SbGaSe₂Te [Cm, No. 8], two-dimensional crystal, 2-layer / rev-vdW-DF2 (remark: doubtful) / work function 5.3 eV
MoP [P-6m2], (11-20) surface, 9.7 Å film / DFT-PBEsol / work function 4.6 eV
HfCuGe [I4/mmm], (001) surface, 13.3 Å film / DFT-PBEsol / work function 3.5 eV
zinc-blende niobium(III) nitride, (1 1 0) slab, 8.4 Å thick film / DFT-PBE / work function 4.3 eV; vs expt.: NbN (phase not stated): work function = 3.92 eV
TaWSi₄ [C2/m, No. 12], (1 0 0) slab, 4.0 Å thick film / DFT-r2SCAN / work function 4.4 eV
GeTiO3, Sb substituting for Ge in a sheet, 25% Sb / DFT-PBEsol (remark: doubtful) / work function 3.4 eV
beta-brass (CuZn) [Pm-3m], (110) surface, 10.5 Å film / DFT (LDA) / work function 4.8 eV
NiPt [R-3m], (11-20) surface, 5.4 Å film / DFT-PBEsol / work function 5.1 eV